At the HSE06 level, a vacancy–S defect pair (VO–SO) in monoclinic hafnium(IV) oxide (O sites: CN = 3 to Hf, d_avg = 2.08 Å, and CN = 3 to Hf, d_avg = 2.08 Å, M = 0 μB (q = +2), 1 μB (q = +1), metastable at q = +1) (remark: it has rearranged away from the named sites; from an extrapolated curve; such barriers missed their lab check, and real ones can be far lower) shows a height of the crossing point above the initial-state minimum in the configuration coordinate diagram, electron capture at q = +2 of 0.06 eV. According to HISS, F on O's site next to interstitial H in α-quartz SiO2 in P3221 (net spin 1 μB at charge +1 and 0 μB at charge 0) (remark: one charge is never the lowest (negative U); one vibration describes it poorly; such values missed their lab check) has an effective harmonic phonon energy of the q = +1 potential energy curve in the +1/0 configuration coordinate diagram of 50 meV, a S (q = 0, from the q = +1 geometry) of 81, an effective harmonic phonon energy of the q = 0 potential energy curve in the +1/0 configuration coordinate diagram of 53 meV and an emission linewidth at 0 K for electron capture by the +1 charge state of 0.67 eV. At the transition-state theory on RPBE with PBEsol's prefactor level, W/Nb(110), single adatom at a close-packed step (remark: the same calculation in r2SCAN+rVV10 missed its lab check on barriers; the adatom is metastable, as it's lower once it enters or rearranges the surface; the slab's magnetism may be an artefact) shows a terrace hopping rate per path at 25 °C of 30000 s⁻¹, a terrace hopping rate per path at 100 °C of 1e+06 s⁻¹, a terrace hopping rate per path at 250 °C of 5.9e+07 s⁻¹ and a terrace hopping rate per path at 400 °C of 5.6e+08 s⁻¹. According to HSE06 ΔSCF on r2SCAN geometries, the O atom (of those within 4 Å) whose 1s level changes most at an O vacancy holding one H (charge -1; with two electrons trapped on metals) in a-InGaZnO (In:Ga:Zn = 5:1:6) (remark: not checked against measurements; a learned potential made the glass; most sites may ionize in a larger cell; some sites aren't minima in HSE06; some sites include a lasting rearrangement of the glass; most sites are probably less stable than at charge +1) has an O 1s binding energy shift scatter (1σ, 28 sites) of 0.57 eV. At the optB86b-vdW on r2SCAN geometries level, interstitial Fe diffusion in zirconium boride (ZrB2) in P6/mmm, hexagonal (remark: not checked against measurements; may not be converged with the cell's size) shows a formation energy of the highest transition state for Fe migration, referenced to bulk Fe of 8.16 eV. At the PBEsol level, interstitial In diffusion in zircon-type hafnium(IV) silicate (path: the lowest for long-range travel along one line, charge +1) (remark: a rival form or path lies close; not checked against measurements) shows a ΔVm (> 0 if the migration barrier rises under compression) of -0.3 Å3, a rate of change of the diffusion barrier with equibiaxial tensile strain in the (001) plane of 15 meV/% and a strain sensitivity of the diffusion (migration) barrier, ∂Em/∂ε, uniaxial stress along [100], tension positive of 7 meV/%. According to RPBE on rescaled r2SCAN geometries, a free-standing 0.66 nm thick (112) film of NbP in I41md (6 atomic layers, unlike faces with the top one Nb-terminated, with 3.4 Cl atoms/nm² adsorbed in an ordered layer on the top face, 300 K, current along [1-10]) (remark: not checked against measurements; functionals differ widely on its moments) has a width-normalized ballistic conductance of 2.75 G₀/nm, a G_ballistic/A of 0.323 ×10¹⁵ S/m², a ballistic conductance per unit area relative to bulk of 4.72, a conductivity normalised by its bulk value at the same constant τ of 1.59, a percentage of ballistic conductance carried by majority-spin electrons of 61 % and a fraction of the adsorbate-free film's ballistic conductance along the same lattice direction of 0.791. According to HSE06, a vacancy–Mn defect pair (VN–MnGa) in gallium mononitride (GaN) (N↑ − N↓ equivalent to 4 μB at q = +1 and 5 μB at q = 0, higher-lying local minimum at q = +1) (remark: such barriers missed their lab check, and real ones can be far lower) has a height of the crossing point above the initial-state minimum in the configuration coordinate diagram, electron capture at q = +1 of 0.77 eV, an activation barrier for capture of an electron at charge +1, Marcus model of 1.00 eV and a Marcus barrier for valence-band hole capture by the 0 charge state of 0.01 eV. At the r²SCAN level, Mg on Ga's site next to S on O's site in beta-Ga2O3 in C2/m (charge +3, at a 6-fold site of Ga and a 3-fold site of O, C1 symmetry, local vibrational mode: the highest of 2, mainly a stretch of O-S) (remark: its lab check passed, but had no case like this; may lie within the host's longitudinal optical band) shows an isotopic shift of the harmonic frequency on replacing the defect's ³²S with ³⁴S of -7.2 1/cm and a Δω_harm (¹⁶O → ¹⁸O at an O site 1.60 Å from the defect S) of -26.4 1/cm. At the LAK on r2SCAN+rVV10 geometries level, 2H-stacked MoTe2 (P63/mmc) in which nitrogen substitutes for 1% of the tellurium atoms (impurity density 2.6×10²⁰ cm⁻³) (periodically doped bulk layered solid, neutral dopants, cell held at the pristine r2SCAN+rVV10 size and shape, no spin-orbit interaction) (remark: not checked against measurements; one dopant per cell can't show mixed charge states) shows a number of free charge carriers in the host bands per impurity atom of 0.00. According to optB86b-vdW, a vertical stack of monolayer GaS (top) and polar monolayer CuBiP2S6 (bottom) ((√3×√3)R30° on (1×1), polar layer strained to fit, with GaS on its Cu-free face and its dipole pointing away from that face) (remark: not checked against measurements) has an E_VBM − E_vac (top side) of -6.230 eV and a CBM vs. vacuum (top surface) of -4.251 eV. According to r²SCAN, In at the Rh(111)/TiN(111) coincidence interface with Ti-terminated TiN (one solute atom per 1.00 nm², with TiN strained -0.4% and -0.4% to fit a 16:13 surface-cell match at 13.9° rotation) (remark: this method missed its lab check; an idealized interface, with no sites tried inside the TiN; the conductor would break within itself first) has a Rice-Wang embrittlement energy per solute atom, signed negative for embrittlers and positive for cohesion enhancers, solute ending up on the Rh fracture surface of -1.18 eV and a solute-induced change in work of separation, with the solute on the Rh side after fracture of -0.19 J/m2. According to ωB97M-V/C-PCM//B3LYP-D4, aqueous-phase rupture of the Si-H bond of Si(OSiH3)(SiH3)2-H (Si native oxide cluster) by OH⁻ accompanied by N(CH3)4⁺ (3 additional explicit water molecules, 1 M preassociated etchant, associative pathway) (remark: this method missed its lab check; the change with temperature is unreliable; rough, as its top isn't a saddle) has a log₁₀(k_TST/s⁻¹) per bond (80 °C, [preassociated etchant] = 1 M) of 6.5. According to r2SCAN-D4 on a saddle from the learned potential OrbMol-v2, the gas-phase ligand exchange TiH(N(CH3)2)2Cl + SiH4 → TiH2(N(CH3)2)2 + SiH3Cl (remark: not checked against measurements; DFT didn't confirm this saddle) has an Eel(TS) − Eel(separated reactants) for singlet step 2 of 2 of 105.1 kJ/mol. According to HSE06-D3(BJ)//r2SCAN+rVV10, the etch step (*Ge)2(*SiH)Ge• + Br2(g) → (*Ge)2(*SiH)GeBr + Br(g) (the dangling bond taking Br from Br2) on Si0.5Ge0.5(100)-(2×1), with one H on each dimer atom (1.22 nm² cell) (remark: not checked against measurements; its electronic state is in doubt; one random arrangement of the alloy; other bonds change too; the by-product is still bonded) has a desorption energy of the gas-phase product of 0.91 eV. At the HSE06 level, interstitial W in zinc-blende GaAs in F-43m (charge +1, spin 1/2, about C3v symmetry, nucleus: Ga with 4 As at 2.44 to 2.48 Å, 4.68 Å from the atom with the most spin, mean of 6 alike) shows a N↑ − N↓ in the atom's Voronoi cell of 0.000 electrons, a l = 0 projected spin population in the atom's PAW sphere of -0.001 electrons, a p-orbital spin population in the atom's PAW sphere of -0.002 electrons and a d-projected spin magnetization within the atom's PAW sphere of 0.001 electrons. At the HSE06 on r2SCAN+rVV10 geometries level, polar o-ZrO2 co-doped on the cation sublattice with Ba (3.12%) and W (3.12%) (zero external stress, one special quasi-random Zr30BaWO64 cell, domain-wall-free switching with interchange of the spacer and polar layers) (remark: not checked against measurements) shows a switching barrier Eb of 26.8 meV per formula unit. According to HSE06 on r2SCAN geometries, an O atom (bonded to 3 In; 3.79 Å from the defect) at an O vacancy (charge 0; the missing O was bonded to 4 In; nearest metals In at 1.8 Å, In at 2.0 Å, In at 2.4 Å, In at 2.6 Å and In at 3.3 Å) in amorphous In-Ga oxide (In:Ga = 3:1) (remark: such values missed their lab check; a learned potential made the glass; it may ionize in a larger cell) has a nuclear quadrupole coupling constant C_Q of ¹⁷O of 4.81 MHz. According to r²SCAN, an O atom (bonded to 1 In and 3 Ga; 3.34 Å from the defect) at an O vacancy (charge +2; the missing O was bonded to 3 In; nearest metals In at 1.8 Å, In at 2.1 Å, In at 2.5 Å, In at 3.3 Å and Ga at 3.3 Å) in amorphous In-Ga oxide (In:Ga = 2:1) (remark: such values missed their lab check; a learned potential made the glass; includes a lasting rearrangement of the glass) has a nuclear quadrupole coupling constant C_Q of ¹⁷O of 2.51 MHz and an EFG tensor asymmetry of 0.63. At the HSE06 level, Hf on Si's site near the interface of pseudomorphic Si0.75Ge0.25 on Si(001) (2.0 Å into the Si from interface 1, Si coordination 4) (remark: one site in one model) shows a total spin magnetization in charge state +2 of 0.00 Bohr magnetons, a shortest bond distance from the Hf atom, to a neighbouring Si, charge state +2 of 2.574 Å and a net atomic charge on the Hf atom from IAO population analysis, charge state +2 of 0.58 e. At the r²SCAN level, a Zn atom (with a share of the trapped electrons; neighbours O at 1.98, 1.99 and 2.14 Å; nearest metal Ga at 2.44 Å; 3.31 Å from the defect) at interstitial H (charge -1; as a hydroxyl; nearest metals Ga at 2.4 Å, Zn at 2.7 Å, Ga at 2.7 Å, Ga at 3.0 Å and Zn at 3.1 Å) in amorphous Ga-Zn oxide (Ga:Zn = 2:1) (remark: such values missed their lab check; a learned potential made the glass; metals trap two of the electrons) shows a QCC C_Q for Zn-67 of 19.5 MHz and an EFG tensor asymmetry of 0.30. At the r2SCAN+rVV10 level, AbbA BccB → AbbA CaaC sliding of GaSe-type In2SSe (Se-In-In-S from the bottom) on GaSe-type In2SSe (S-In-In-Se from the bottom) (stacking written from the bottom layer up, anion sites capitalized) (remark: not checked against measurements) shows an EDW (shear wall, FK model) of 0.629 eV/nm, a tensile DW energy (FK model) of 1.061 eV/nm and a domain wall (DW) width (tensile type, Frenkel-Kontorova estimate) of 6.38 nm. According to HSE06, a Sr dopant on a Sb site (SrSb) in stibnite diantimony trisulfide (4c Wyckoff site, 6 S neighbors, mean distance 2.84 Å) has a nearest-neighbour Sr–S distance, charge state +1 of 2.92 Å, a magnitude of the Sr displacement from its lattice site for defect charge +1 of 0.76 Å, a nearest-neighbour Sr–S distance, charge state -1 of 2.97 Å and a magnitude of the Sr displacement from its lattice site for defect charge -1 of 0.52 Å. At the r2SCAN ΔSCF on r2SCAN+rVV10 geometries level, a Br atom (bonded to Al of the surface; accepting an H bond from O) of reacted HBr (split into Br (on Al) and H (on O)) on α-Al2O3 with a hydroxylated (0001) facet carrying terminal OH at 5.1 nm⁻² and bridged OH at 5.1 nm⁻² (θ = 0.73 nm⁻²) (remark: its lab check passed, but had no case like this; other products may be lower) shows a Br 3d5/2 core-level binding energy (CLBE, from the surface's pre-adsorption vacuum level, aligned to one measured peak) of 74.66 eV.